First-principles data

1. Sn2Ge4Se3Te3(010) surface (No. 8), 18.8 Å thin film: HSE06@PBE theoretical minimum direct band gap 0.711 eV
2. ε-TiO(10-11) surface, 9.5 Å thin film: DFT (r2SCAN) electronic DOS in a window of about ±0.2 eV centered on the Fermi energy 0.364 states/eV per atom
3. MgZnO2(010) surface (No. 8), 8.2 Å thin film: MACE-MPA-0 (machine-learned potential) surface energy σ 1.14 J m⁻²
4. PbGeCSi (No. 156): DFT-PBEsol electronic DOS in a window of about ±0.4 eV centered on the Fermi energy 0.147 states/eV per atom
5. CdZn3O4(11-20) surface (No. 156), 8.2 Å thin film: PBE+D3(BJ) electron affinity 4.85 eV
6. HfTiO4 (P21), (100) surface, 4.9 Å film: PBE+U (remark: doubtful: it includes the strain energy of another functional's geometry) surface energy σ 1.23 J m⁻²
7. Ga4Te3Se (No. 156), Cd atom occupying a Ga lattice site (site 3 of 4), 6.25% Cd-doped: r²SCAN+D3(BJ) lattice constant a 4.028 Å, lattice parameter c 16.54 Å, average bond length at the dopant site (4 nearest neighbors) 2.703 Å, relative change in volume per atom 0.469 %
8. CdS, (11-20) thin film, slab thickness of about 8 Å: DFT-PBE electron affinity 4.28 eV
9. TiN(110) surface, 7.4 Å thin film: DFT-PBEsol average nearest-neighbor distance ⟨dNN⟩ 2.010 Å, distance between the top and bottom atomic planes of the slab 5.872 Å, shortest interatomic distance 1.963 Å
10. HfSiC2 (No. 156): DFT-PBEsol bulk modulus B 177 GPa
11. CdZnTe2 (P3m1), neutral Te vacancy (next to 1 Cd and 3 Zn), 36-atom cell, from the pure elements: DFT (LDA) defect formation enthalpy ΔHf 3.02 eV
12. pyrite-type ZnSe2, Br atom occupying a Se lattice site, 1 in every 16 substituted: DFT-PBEsol substitution energy 0.22 eV
13. Cs3BrI2(100) surface (No. 65), 9.4 Å thin film: PBE+D3(BJ) electron affinity 0.93 eV
14. AuAg(11-20) surface (No. 187), 5.7 Å thin film: DFT-PBEsol surface energy σ 1.18 J m⁻²
15. TaNbC2 (No. 166), neutral missing Ta atom, 28 atoms per supercell, pure elements as reference: DFT-PBEsol defect formation enthalpy ΔHf 4.62 eV
16. CoCu2(110) surface (No. 139), 3.5 Å thin film: DFT (r2SCAN) electron work function 4.72 eV
17. TaMoN2 (No. 143): DFT-PBE electronic DOS in a window of about ±0.4 eV centered on the Fermi energy 0.510 states/eV per atom
18. WMo3Se2Te6 (No. 156), Sb atom occupying a Te lattice site (site 4 of 6), 1 in every 18 substituted: rev-vdW-DF2 substitution energy 1.14 eV
19. Si2SnGe (No. 8): DFT-PBEsol V/N 23.9 Å^3/atom
20. CaCl2 (No. 166): HSE06@PBE theoretical Eg 6.89 eV; vs measured: CaCl2 (Pnnm): band gap = 10.5 eV (single crystal, XPS and quantum yield)
21. TiNbO4 (No. 119), Zr atom occupying a Ti lattice site, 1 in every 5 substituted: DFT (r2SCAN) total spin magnetic moment of the cell 3.345 Bohr magnetons, max. atomic spin moment ms 0.488 Bohr magnetons
22. LiCuH2 (I-42d), (110) surface, 6.0 Å film: DFT-PBE distance between the top and bottom atomic planes of the slab 5.012 Å, shortest interatomic distance 1.595 Å
23. CoNi3Si8 (No. 47), neutral missing Si atom (next to 2 Co, 2 Ni and 6 Si), 24-atom supercell: DFT-PBEsol electronic DOS in a window of about ±0.4 eV centered on the Fermi energy 0.268 states/eV per atom
24. B3Al3P5As (No. 25): B3LYP theoretical maximum bandgap in the neighbourhood of the Fermi energy 2.161 eV, theoretical electronic gap between occupied and empty levels 2.161 eV
25. zinc-blende SiGe (F-43m), (110) surface, 7.9 Å film, hydrogen-capped: SCAN theoretical Eg 1.53 eV; vs measured: Si0.5Ge0.5 (alloy, amorphous): optical gap = 1.43 eV (film, hydrogenated a-Si,Ge:H, about 50 at.% Ge, magnetron sputtered, Tauc plot)
26. Ca6SnGeO2 (No. 225), Sb atom occupying a Ge lattice site, 1 in every 4 substituted: DFT-PBE (remark: doubtful) total spin magnetic moment of the cell 0.237 Bohr magnetons, max. atomic spin moment ms 0.019 Bohr magnetons
27. W2TiMoO8 (No. 8), N atom occupying an O lattice site (site 6 of 8), 6.25% N-doped: r²SCAN+rVV10 electronic DOS in a window of about ±0.4 eV centered on the Fermi energy 0.201 states/eV per atom
28. Hf3Ti2N5 (C2/m): DFT-PBE lowest optical phonon frequency at Γ (imaginary shown as negative) 106.3 cm-1
29. NbWMo2 (No. 65): DFT-PBEsol lowest optical phonon frequency at Γ (imaginary shown as negative) 98.34 cm-1
30. AlGa3P2As2 (No. 42): DFT (LDA) formation energy -0.42 eV/atom
31. WReS2Te2 (No. 6), two-dimensional crystal, thickness 1 layer: PBE+D3(BJ) (remark: doubtful) electron work function 3.94 eV
32. In2TaNbP4Br4, two-dimensional crystal: DFT-PBE (remark: doubtful) ionisation energy 5.88 eV